Simulation summary

Q: What does r²SCAN+rVV10 give for the 180° domain wall on the (10$\bar{1}$0) plane in wurtzite CdSe (IDB* model of the zigzag inversion domain boundary, ε$_{11}$ = ε$_{22}$ = +3% (3 = polar axis))?
A: The mean Cd bond length inside a domain is 2.673 Å, the ⟨d(Cd)⟩ at the DW is 2.676 Å and the avg. Cd bond length, DW migration TS is 2.718 Å.

Q: What does B2GP-PLYP-D3(BJ)//ωB97X-D3(BJ) give for gas-phase NH$_{3}$⁺ formation via e⁻ + SbCl$_{3}$(NH$_{3}$) → SbCl$_{3}$ + NH$_{3}$⁺ + 2e⁻ (remark: not checked against measurements)?
A: The reaction threshold energy from thermochemistry at 0 K is 10.46 eV.

Task: estimate the transition-state theory on ωB97M-V//PBE0-D3(BJ) with Lindemann falloff result for the gas-phase reaction Al(MeCp)I2 → AlHI2 + cyclo[C(CH2)CHCHCHCH] (remark: this method missed its lab check on main-group rates; a bond opens before this saddle, over an unknown barrier).
Answer: log10 of the upper limit to the rate constant in s⁻¹ at 300 °C in 100 Pa of N$_{2}$ -7.4

Task: estimate the DD-RSH-CAM result for the point defect Cr$_\text{Ta}$ in B-tantalum pentoxide [C2/c].
Answer: nearest-neighbor Cr-O distance (charge state +1) 1.54 Å, off-center distance of the Cr dopant, charge state +1 0.12 Å, nearest-neighbor Cr-O distance (charge state 0) 1.76 Å, off-center distance of the Cr dopant, charge state 0 0.18 Å, nearest-neighbor Cr-O distance (charge state -1) 1.88 Å and off-center distance of the Cr dopant, charge state -1 0.16 Å

Task: estimate the r2SCAN result for an O atom (bonded to 4 In; to 2 In and 1 Ga without the defect; 2.58 Å from the defect) at interstitial H (charge -1; as H on metal; nearest metals Ga at 1.5 Å, In at 2.3 Å, In at 2.9 Å, In at 3.1 Å and In at 3.3 Å) in amorphous InGaZnO_x (In/Ga/Zn molar ratio 2/1/1) (remark: not checked against measurements; a learned potential made the glass; usually not the lowest form at this charge; includes a lasting rearrangement of the glass; without the cell's charged background, about 0.2 eV higher per unit of positive charge; with the core hole its sign may differ).
Answer: initial-state oxygen 1s core-electron binding energy minus its mean value in the film without defects -0.12 eV and initial-state O 1s core-level binding energy shift relative to the same atom in the defect-free structure 0.19 eV

Q: What does detailed balance with unit sticking on optB88-vdW//rev-vdW-DF2 give for Al(CH3CH(CH2)CH3)2(hfac) adsorbed on Al-terminated θ-CuAl2(001) (hfac: hexafluoroacetylacetonate) (remark: the same calculation in rev-vdW-DF2 missed its lab check on binding energies)?
A: The lg(k$_{des}$/s⁻¹) at T = 200 °C is -11.2, the lg(k$_{des}$/s⁻¹) at T = 300 °C is -5.6 and the lg(k$_{des}$/s⁻¹) at T = 400 °C is -1.8.

Task: estimate the HSE06-D3//r²SCAN+rVV10 result for H$_{2}$O adsorbed on a clean amorphous Al$_{2}$O$_{3}$ surface (coverage 0.90 per nm², reacted: split into OH (on Al) and H (on O), 1 O-H bond opened) (remark: not checked against measurements; one small patch, and a learned potential made the glass; other products may be lower).
Answer: reactive adsorption energy from the gas (negative if exothermic) -2.10 eV

Task: estimate the ωB97M-V/SMD//B3LYP-D4 result for the aqueous cleavage of the Si-Cl bond of SiCl(OH)2-Cl by F⁻ (3 further explicit waters, etchant at 1 mol/L, associative path) (remark: this method missed its lab check).
Answer: ΔG$_{RC}$ relative to isolated reactants (T = 25 °C) 2.6 kJ mol⁻¹, Gibbs free energy change at 25 °C from the separated reactants to transition state 1 (Si-F bond-forming step) 28.3 kJ mol⁻¹, Gibbs free energy of the intermediate (adduct) relative to the separated reactants at 25 °C -30.5 kJ mol⁻¹, relative free energy of TS2 at 25 °C (Si-Cl cleavage, separated reactants taken as zero) -25.9 kJ mol⁻¹ and Gibbs free energy of the product complex relative to the separated reactants at 25 °C -73.6 kJ mol⁻¹

Task: estimate the r²SCAN+rVV10 result for an inhibitor layer of trimethoxy(propyl)silane (bound by Si(nPr)(OMe)3 → SiC5H13O2* + CH2O* + ½ H2) on bare W(110) (1.48 nm² cell) (remark: this method missed its lab check on layers' densities and losses).
Answer: saturation coverage θ$_{sat}$ (filled until no sites remain or further molecules gain over 1.8 eV less than the first) 2.0 molecules per nm²

Task: estimate the HSE06-D3(BJ)//r²SCAN+rVV10 result for the reaction Mo(NtBu)2(NMe2)2 → MoC12H30N4* (in which the surface's N-Si bond parts; Mo(NtBu)2(NMe2)2 = bis(tert-butylimido)bis(dimethylamido)molybdenum) on amorphous Si3N4 with 4.3 NH2 and 4.3 NH per nm² (2.33 nm² cell) (remark: r2SCAN+rVV10 missed its lab check on barriers; its edge-sharing tetrahedra may be unusually reactive; one patch of a glass that a learned potential made; the slab has a lower form).
Answer: E$_{TS}$ − E$_{IS}$, with the adsorbed state as initial state (IS) 1.31 eV and transition-state energy referenced to the reactants at infinite separation 0.10 eV

Q: What does RPBE on rescaled rev-vdW-DF2 geometries give for O in place of one Cu atom 1.2 Å below the Cu(110) surface (O relaxes off the site) (remark: the same calculation in rev-vdW-DF2 missed its lab check on pure metals; metastable, as a structure with a displaced host atom lies lower)?
A: The substitution energy ΔE$_{sub}$ (O reservoir: H$_{2}$O gas minus H$_{2}$, Cu reservoir: solid Cu) is 1.39 eV and the solute segregation energy (zero at the corresponding site 3.7 Å deep, negative where this site is more stable) is -1.49 eV.

Q: What does B3LYP-D4/C-PCM give for the first transition state in the aqueous cleavage of the Ga-As bond of Ga(OH)2(H2O)-AsH2 (a cluster model of GaAs) by acid hydrolysis with H3O⁺ (no further explicit waters, etchant at 1 mol/L, hydrolysis; at this point: H transfer)?
A: The gallium–arsenic separation along the bond to the leaving group is 2.426 Å and the imaginary-mode frequency ν$_{i}$ (magnitude) is 1037 cm⁻¹.

Task: estimate the PBE0-D3(BJ)//ωB97X-D3(BJ) result for the gas-phase dissociative electron attachment e⁻ + TaO2H → Ta(O)H + O⁻ (remark: not checked against measurements; a ground state's spin is unsure).
Answer: reaction threshold energy from thermochemistry at 0 K 5.66 eV

Q: What does RPBE on rescaled rev-vdW-DF2 geometries give for substitutional As at the Al site 4.1 Å below the Al/Co-terminated CoAl(110) surface (remark: the same calculation in rev-vdW-DF2 missed its lab check on pure metals)?
A: The substitution energy of As for Al (As referenced to gas-phase AsH$_{3}$ minus 3/2 H$_{2}$, Al to solid Al) is 1.01 eV.

Task: estimate the ωB97X-D3(BJ) result for gaseous TiOI (name: iodooxotitanium).
Answer: net Hirshfeld charge on the Ti atom 0.69 e, net Hirshfeld charge on the O atom -0.44 e, net Hirshfeld charge on the I atom -0.25 e, Hirshfeld spin population on the Ti atom 1.04, Hirshfeld spin population on the O atom -0.06 and Hirshfeld spin population on the I atom 0.01

Q: What does PBEsol ΔSCF on r²SCAN+rVV10 geometries give for a C atom (bonded to H, C and S, and to Si of the surface; one of 2 alike) of intact adsorbed thiophene on bare CoSi2(111), ending in a Si-Co-Si trilayer (coverage 0.91 per nm²) (remark: not checked against measurements)?
A: The core-level C 1s binding-energy shift (relative to C bonded to H, C and S in gaseous thiophene, after adding the adsorbate-free surface's work function) is -0.98 eV.

Q: What does r²SCAN with semicore states give for an O atom (bonded to 3 In and 1 Ga at 1.88 to 2.27 Å) in amorphous InGaZnO_x (In/Ga/Zn molar ratio 3/2/1) (defect-free quenched configuration #1) (remark: such values missed their lab check; a learned potential made the glass; the sign means little, as η is near 1)?
A: The ¹⁷O C_Q is 1.78 MHz.

Task: estimate the PBEsol result for the point defect Pt$_\text{Al}$ in wurtzite aluminum nitride [P6$_{3}$mc] (q = -3, Pt displaced from the lattice site after relaxation).
Answer: shortest Pt–N distance among the neighbors of Pt and of its initial site 2.10 Å, radial force constant for the shortest Pt–N contact (counting N atoms neighbouring Pt or its unrelaxed site) 10.3 eV/Å², interatomic distance from Pt to its 2nd nearest N among the neighbours of Pt and of its original site 2.14 Å, Pt–N bond-stretching force constant k (2nd closest N among the neighbours of Pt and of its original site) 7.8 eV/Å², Pt–N distance (3rd to 4th nearest N among the neighbors of Pt and of its initial site) 2.45 Å and radial force constant for the 3rd to 4th shortest Pt–N contacts (counting N atoms neighbouring Pt or its unrelaxed site) 1.6 eV/Å²

Task: estimate the HISS result for interstitial H near SiO$_{2}$ on Si-strained Si$_{0.5}$Ge$_{0.5}$(001) (1.8 Å inside a-SiO$_{2}$ from interface 1, Si coordination number 1 (q = +1) and 1 (q = -1)) (remark: one site in one model; the same calculation in HSE06 missed its lab check).
Answer: effective correlation energy U for defect charge q = 0 0.79 eV

Task: estimate the HSE06 on r²SCAN geometries result for an O atom (bonded to 2 In and 1 Ga; 3.49 Å from the defect) at an O vacancy (charge +2; the missing O was bonded to 2 In and 2 Zn; nearest metals Zn at 2.1 Å, In at 2.3 Å, In at 2.4 Å, Zn at 2.6 Å and Ga at 3.2 Å) in amorphous InGaZnO4 (remark: such values missed their lab check; a learned potential made the glass).
Answer: ¹⁷O C_Q 5.94 MHz

Task: estimate the r²SCAN+rVV10 result for a free-standing (210) film of 12 cation layers cut from antipolar orthorhombic (Pbca) Hf0.5Zr0.5O2 (indexed on a 10.0 × 5.2 × 5.1 Å cell, Hf and Zr in alternate planes, bare) (remark: not checked against measurements).
Answer: ⟨q$_{Bader}$⟩ of cations in cation layer 1 (numbered from the higher-E$_{vac}$ side) 2.58 e, ⟨q$_{Bader}$⟩ of cations in cation layer 2 (numbered from the higher-E$_{vac}$ side) 2.66 e, ⟨q$_{Bader}$⟩ of cations in cation layer 3 (numbered from the higher-E$_{vac}$ side) 2.67 e, ⟨q$_{Bader}$⟩ of cations in cation layer 4 (numbered from the higher-E$_{vac}$ side) 2.67 e, ⟨q$_{Bader}$⟩ of cations in cation layer 5 (numbered from the higher-E$_{vac}$ side) 2.67 e and ⟨q$_{Bader}$⟩ of cations in cation layer 6 (numbered from the higher-E$_{vac}$ side) 2.67 e

Task: estimate the HSE06 result for tetragonal Hf$_{0.5}$Zr$_{0.5}$O$_{2}$ in P42/nmc with La at 6.25% and Ga at 6.25% of the cation sites and O vacancies at 3.12% of the O sites for charge neutrality (zero external stress, random alloy modelled by one Hf$_{14}$Zr$_{14}$La$_{2}$Ga$_{2}$O$_{62}$ SQS) (remark: not checked against measurements; the tetragonal cell is distorted, and is tetragonal only on average).
Answer: smallest pseudocubic lattice constant 5.098 Å, b$_{pc}$ (a$_{pc}$ ≤ b$_{pc}$ ≤ c$_{pc}$) 5.134 Å and longest cell edge in the pseudocubic setting 5.176 Å

Q: What does PBEsol ΔSCF on r²SCAN+rVV10 geometries give for a surface Cl atom (bonded to 3 Hf; 1.0 Å below the surface's top heavy atom; one of 3 alike) of chlorinated monoclinic HfO2(-111), with 2.3 terminal Cl and 6.9 bridging Cl per nm² (remark: its lab check passed, but had no case like this)?
A: The vacuum-referenced Cl 2p3/2 core-level binding energy calibrated against one experimental peak is 206.04 eV.

Task: estimate the dielectric-dependent range-separated hybrid r²SCAN result for Cr_Mo–H_ad defect pair in a free-standing trigonal-prismatic (2H) MoS$_{2}$ monolayer.
Answer: stable defect charge q (E$_{F}$ = midgap) 0.00 e, maximum stable defect charge q$_{max}$ 1 e and lowest accessible stable charge state q -1 e